Calculated properties

DD-PBE0 on HSE06 geometries gives a vacancy of N next to interstitial H in BN (F-43m) (charge +1, spin 1/2, about C3v symmetry, nucleus: B with 4 N at 1.55 to 1.56 Å, 3.51 Å from the atom with the most spin, mean of 3 alike) an a$_{iso}$(¹¹B) of 6.72 MHz, a dipolar hyperfine coupling T of ¹¹B (A∥ = a$_{iso}$ + 2T) of 1.00 MHz, a boron-11 quadrupole coupling constant (QCC) of -0.08 MHz and a local spin population from Voronoi analysis of 0.007 electrons.